Calculations on monoclinic Ge4SSe2Te (Pm) with rVV10 yield a shear modulus (Hill average) of 13.70 GPa, a Young's modulus (Hill average) of 35.26 GPa, a highest zone-centre vibration of the computed cell of 273.6 cm⁻¹ and a Poisson's ratio (Hill average) of 0.287. Calculations on W2Mo5 (C2/m) with MACE-MPA-0 (machine-learned potential) yield a shear modulus (Hill average) of 124.2 GPa, a Young's modulus (Hill average) of 330.7 GPa, a Poisson's ratio (Hill average) of 0.332, a longitudinal speed of sound in a polycrystal of 6.218 km/s, a transverse speed of sound in a polycrystal of 3.122 km/s and an elastic Debye temperature of 415.6 K. With PBE, we obtain for trigonal AlAs2Ga2Sb (P3m1) (remark: doubtful) a shear modulus (Hill average) of 30.38 GPa, a Young's modulus (Hill average) of 77.42 GPa, an elastic constant C11 of 99.49 GPa, an elastic constant C12 of 44.16 GPa, an elastic constant C13 of 27.46 GPa and an elastic constant C33 of 117.3 GPa. Calculations on monoclinic AsGa3In4P6 (Cm) with PET-MAD-S 1.6 (machine-learned potential) yield a shear modulus (Hill average) of 37.58 GPa, a Young's modulus (Hill average) of 95.16 GPa, a Poisson's ratio (Hill average) of 0.266 and a Vickers hardness (empirical estimate) of 5.675 GPa. With PET-OMat-S (machine-learned potential), we obtain for tetragonal P2SbSnSr2 (P4mm) a shear modulus (Hill average) of 22.26 GPa, a Young's modulus (Hill average) of 56.32 GPa, an elastic constant C11 of 67.97 GPa, an elastic constant C12 of 38.24 GPa, an elastic constant C13 of 11.44 GPa and an elastic constant C33 of 101.6 GPa. With SevenNet-l3i5 (machine-learned potential), we obtain for Hf2Ge3SiN8 (R-3m) a shear modulus (Hill average) of 67.73 GPa, a Young's modulus (Hill average) of 184.4 GPa, an elastic constant C11 of 339.6 GPa, an elastic constant C12 of 182.8 GPa, an elastic constant C13 of 149.4 GPa and an elastic constant C33 of 353.9 GPa. With MEAM (force field), we obtain for cubic Mn (Fm-3m) a shear modulus (Hill average) of 39.65 GPa, a Young's modulus (Hill average) of 108.4 GPa, an elastic constant C11 of 162.6 GPa, an elastic constant C12 of 123.1 GPa, an elastic constant C44 of 63.03 GPa and a Poisson's ratio (Hill average) of 0.367. Experimentally, Mn (A12, I-43m) has a Poisson's ratio of 0.236. Experimentally, Mn (I-43m) has a shear modulus of 77 GPa. Experimentally, Mn (α, complex cubic, I-43m) has a Young's modulus of 200 GPa. With PBEsol, we obtain for ZnCdGa4O8 (F-43m) a shear modulus (Hill average) of 64.48 GPa, a Young's modulus (Hill average) of 172.7 GPa, a highest zone-centre vibration of the computed cell of 737.3 cm⁻¹, an energy of mixing from CdGa2O4 and ZnGa2O4 in the Fd-3m structure of 14.21 meV/atom, a Poisson's ratio (Hill average) of 0.339 and a longitudinal speed of sound in a polycrystal of 6.471 km/s. Calculations on monoclinic LaNaO6TiZr (P2/m) with MACE-MPA-0 (machine-learned potential) yield a shear modulus (Hill average) of 90.95 GPa, a Young's modulus (Hill average) of 229.3 GPa and a highest zone-centre vibration of the computed cell of 763.0 cm⁻¹. Calculations on alpha-O4SiTh with r2SCAN yield a shear modulus (Hill average) of 60.45 GPa, a Young's modulus (Hill average) of 162.8 GPa, an elastic constant C11 of 315.7 GPa, an elastic constant C12 of 48.66 GPa, an elastic constant C13 of 126.3 GPa and an elastic constant C33 of 402.2 GPa. Calculations on monoclinic AlAs5Ga7P2Sb (Pm) with GFN1-xTB (tight binding) yield a shear modulus (Hill average) of 29.95 GPa, a Young's modulus (Hill average) of 77.08 GPa and a highest zone-centre vibration of the computed cell of 370.5 cm⁻¹. With SevenNet-0+D3(BJ) (machine-learned potential), we obtain for In5AlSb6 (Cm) a shear modulus (Hill average) of 11.63 GPa, a Young's modulus (Hill average) of 32.03 GPa, a Poisson's ratio (Hill average) of 0.377 and a Vickers hardness (empirical estimate) of 1.756 GPa. With PET-OMAD-S (machine-learned potential), we obtain for Zr3Si3N8 (R3) a shear modulus (Hill average) of 76.50 GPa, a Young's modulus (Hill average) of 197.9 GPa, an elastic constant C11 of 259.2 GPa, an elastic constant C12 of 112.8 GPa, an elastic constant C13 of 91.54 GPa and an elastic constant C33 of 333.8 GPa. Calculations on monoclinic GeSiW (C2/m) with PET-OMAD-S (machine-learned potential) yield a shear modulus (Hill average) of 150.4 GPa and a Young's modulus (Hill average) of 360.4 GPa. With MACE-MPA-0 (machine-learned potential), we obtain for cubic Ca4OSe3 (Pm-3m) a shear modulus (Hill average) of 35.02 GPa, a Young's modulus (Hill average) of 85.92 GPa, a highest zone-centre vibration of the computed cell of 227.3 cm⁻¹, a Poisson's ratio (Hill average) of 0.227, a longitudinal speed of sound in a polycrystal of 5.256 km/s and a transverse speed of sound in a polycrystal of 3.124 km/s. With MACE-MPA-0 (machine-learned potential), we obtain for orthorhombic HfTiO4 (hafnium titanium oxide) (Pmc21) (remark: doubtful) a shear modulus (Hill average) of 26.63 GPa, a Young's modulus (Hill average) of 74.03 GPa, a Poisson's ratio (Hill average) of 0.390, a longitudinal speed of sound in a polycrystal of 5.927 km/s, a transverse speed of sound in a polycrystal of 2.517 km/s and an elastic Debye temperature of 316.8 K. Calculations on cubic AlGa3N4 (aluminum gallium nitride) (P-43m) with r²SCAN+D3(BJ) yield a shear modulus (Hill average) of 115.5 GPa, a Young's modulus (Hill average) of 292.3 GPa, an elastic constant C11 of 292.7 GPa, an elastic constant C12 of 165.5 GPa, an elastic constant C44 of 172.1 GPa and a Poisson's ratio (Hill average) of 0.266. Calculations on orthorhombic Fe-Co-Ni compound Fe2CoNi (Pmma) with MEAM (force field) (remark: doubtful: it relaxed to a cell whose proportions differ from the given one's by over 8%) yield a shear modulus (Hill average) of 69.73 GPa, a Young's modulus (Hill average) of 188.4 GPa, a Poisson's ratio (Hill average) of 0.351, a longitudinal speed of sound in a polycrystal of 6.049 km/s, a transverse speed of sound in a polycrystal of 2.898 km/s and an elastic Debye temperature of 430.2 K. With MACE-MPA-0 (machine-learned potential), we obtain for monoclinic Ag-Cu-Sn compound Ag5CuSn2 (Pm) a shear modulus (Hill average) of 17.29 GPa, a Young's modulus (Hill average) of 47.80 GPa and a Poisson's ratio (Hill average) of 0.383. Calculations on tetragonal Co8FeS4Se4 (I4/mmm) with PET-OMat-S (machine-learned potential) yield a shear modulus (Hill average) of 47.31 GPa, a Young's modulus (Hill average) of 125.6 GPa, a highest zone-centre vibration of the computed cell of 413.9 cm⁻¹, a Poisson's ratio (Hill average) of 0.327, a longitudinal speed of sound in a polycrystal of 5.416 km/s and a transverse speed of sound in a polycrystal of 2.745 km/s. With MACE-MPA-0 (machine-learned potential), we obtain for tetragonal CMn7NV (P4/mmm) a shear modulus (Hill average) of 83.28 GPa, a Young's modulus (Hill average) of 207.1 GPa, an elastic constant C11 of 238.0 GPa, an elastic constant C12 of 99.86 GPa, an elastic constant C13 of 61.66 GPa and an elastic constant C33 of 288.9 GPa. With PBEsol, we obtain for BrCsI2Sn perovskite (P4/mmm) a shear modulus (Hill average) of 8.51 GPa, a Young's modulus (Hill average) of 22.12 GPa, a highest zone-centre vibration of the computed cell of 56.33 cm⁻¹, a Poisson's ratio (Hill average) of 0.300, a longitudinal speed of sound in a polycrystal of 2.595 km/s and a transverse speed of sound in a polycrystal of 1.387 km/s. With PBEsol, we obtain for monoclinic AgPSTe (Cc) a shear modulus (Hill average) of 12.82 GPa and a Young's modulus (Hill average) of 32.63 GPa. Calculations on cubic Li3NbS4 (lithium niobium sulfide) (P-43m) with PBE yield a shear modulus (Hill average) of 6.30 GPa, a Young's modulus (Hill average) of 15.68 GPa, an elastic constant C11 of 28.24 GPa, an elastic constant C12 of 1.19 GPa, an elastic constant C44 of 3.57 GPa and a Poisson's ratio (Hill average) of 0.244.